Simulation summary

We ran B3LYP-D4/C-PCM on the second transition state in the aqueous cleavage of the Ti-N bond of Ti(OOH)(OH)2-NHTi(OH)3 (a cluster model of titanium nitride in peroxide) by H3PO4 (3 further explicit waters, etchant at 1 mol/L, a path on which the metal first binds the new group; at this point: Ti-N breaks and H transfer) and found that its length of the Ti–N bond to the leaving group is 2.659 Å and its imag. freq. (abs. value) is 202 cm-1.